compound, symmetry, case, method, remark, result
orthorhombic Mn6Co5Ga(010) surface, Cmmm, 18.1 Å film, PBEsol, -, magnetic moment 1.96 μB/atom
Hf3TiSe8, -, "neutral point defect V_{Hf} (site 2 of 2) in a sheet, 36-atom cell", HISS, doubtful: this k-mesh is coarse for a metal, work function 6.59 eV
trigonal Y2ScN3, P-3m1, -, HSE06, -, lattice constant a 3.364 Å; lattice constant c 8.235 Å
YP5, P21/m, "Ca substituting for Y, 1 in 6", PBEsol, -, calculated gap between filled and empty levels 0.000 eV